First-principles data

According to transition-state theory on r2SCAN+rVV10 (no better than guessing on published processes), the initial uptake of MoCl5 after the inhibitor trimethoxy(propyl)silane (100 Pa; a layer with a one-molecule gap in each cell wherever it stays) on pristine TiN(100) against an amorphous SiO2 surface carrying 4.1 OH groups per nm² (precursor pressure at the surface 10 Pa) (remark: this method missed its lab check on sticking probabilities; first steps on ideal surfaces, not a film's selectivity; one patch of a glass that a learned potential made; the slab has a lower form; this approach missed its lab check on selectivity; uptake on SiO2 may be too low; uptake on TiN(100) may be too high) has a log₁₀ of the uptake selectivity ratio, TiN(100) over SiO2, at 250 °C of 1.0, a log₁₀ of the uptake selectivity ratio, TiN(100) over SiO2, at 400 °C of 1.8 and a log₁₀ of the uptake selectivity ratio, TiN(100) over SiO2, at 550 °C of 2.2.